{"compound": "gas-phase reaction In(iPr-amd) + H2O → In(OH) + HiPr-amd", "system": "iPr-amd: N,N'-diisopropylacetamidinato", "method": "transition-state theory on ωB97M(2)//PBE0-D3(BJ)", "remark": "not checked against measurements; the saddle lies below the separated products; the reactants first form a complex; the barrier from the reactants' complex may be much higher", "log10 of the rate per molecule in s⁻¹ at a co-reactant partial pressure of 100 Pa and 200 °C": 3.2, "log10 of the rate per molecule in s⁻¹ at a co-reactant partial pressure of 100 Pa and 300 °C": 2.9, "log10 of the rate per molecule in s⁻¹ at a co-reactant partial pressure of 100 Pa and 400 °C": 2.7}
{"compound": "gas-phase reaction Ta(OEt)5 + H2S → Ta(OEt)4(SH) + EtOH", "method": "transition-state theory on ωB97M-V//PBE0-D3(BJ)", "remark": "not checked against measurements; the saddle lies below the separated products; the barrier from the reactants' complex may be much higher", "log10 of the rate per molecule in s⁻¹ at a co-reactant partial pressure of 100 Pa and 200 °C": -0.2, "log10 of the rate per molecule in s⁻¹ at a co-reactant partial pressure of 100 Pa and 300 °C": 0.2, "log10 of the rate per molecule in s⁻¹ at a co-reactant partial pressure of 100 Pa and 400 °C": 0.4}